r²SCAN+D4 run on AlCuGeS4 in I-4, #82 finished: G = 31 GPa, E = 79 GPa
r2SCAN run on CdMg2O3 in Immm, #71 finished: G = 88 GPa, E = 221 GPa
r²SCAN+rVV10 run on Pd2BaAs2 in P4/mmm, #123 finished: G = 31 GPa, E = 80 GPa
r2SCAN run on NiW3B3 in Cmcm, #63 finished: G = 215 GPa, E = 535 GPa
r²SCAN+rVV10 run on cheremnykhite (V2Zn3Pb3TeO14) finished: G = 28 GPa, E = 75 GPa
r2SCAN run on Hf2CO in R-3m, #166 finished: G = 124 GPa, E = 314 GPa
r²SCAN+U+rVV10 run on perovskite calcium manganite in Pnma, #62 finished: G = 116 GPa, E = 292 GPa
r²SCAN+rVV10 run on CuAu-I ordered GaInAs2 finished: G = 36 GPa, E = 92 GPa
r2SCAN run on ZnCo4 in I4/m, #87 finished: G = 72 GPa, E = 192 GPa
r2SCAN run on rock-salt YP in Fm-3m finished: G = 64 GPa, E = 156 GPa
r2SCAN run on AlZr5Sb3 in P63/mcm, #193 finished: G = 72 GPa, E = 179 GPa
r²SCAN+rVV10 run on P2-type sodium cobalt oxide finished: G = 98 GPa, E = 246 GPa
r2SCAN run on Pd3Mg2Sc3 in P63/mcm, #193 finished: G = 26 GPa, E = 70 GPa
r²SCAN+rVV10 run on double perovskite tricalcium tungstate finished: G = 71 GPa, E = 182 GPa
r2SCAN run on SnZrSrBaO6 in F-43m, #216 finished: G = 99 GPa, E = 247 GPa
LDA run on Zr2ZnAl3 in P63/mmc finished: G = 94 GPa, E = 227 GPa